Calculated properties

Compound; Case; Theory; Remark; Reactant-complex free energy at 25 °C, referenced to the free reactants [kJ mol⁻¹]; Gibbs free energy of the first transition state (Si-O bond formation) relative to the separated reactants at 25 °C [kJ mol⁻¹]; Gibbs free energy at 25 °C of adduct intermediate Int1 referenced to the infinitely separated reactants [kJ mol⁻¹]; Relative Gibbs energy of the adduct INT2 (25 °C, separated reactants as zero) [kJ mol⁻¹]; G(TS3, 2 H transfers) − ΣG(isolated reactants) at 25 °C [kJ mol⁻¹]; Gibbs free energy of the third intermediate (adduct) relative to the separated reactants at 25 °C [kJ mol⁻¹]
aqueous reaction of H3PO4 with SiF3–N(SiH3)2 (a molecular model of silicon nitride) to cleave the Si–N linkage; plus 2 explicit H2O, etchant conc. 1 M, proceeding associatively; ωB97M-V/C-PCM//B3LYP-D4; this method missed its lab check; 30.3; 37.1; 31.2; 27.1; 32.2; 13.9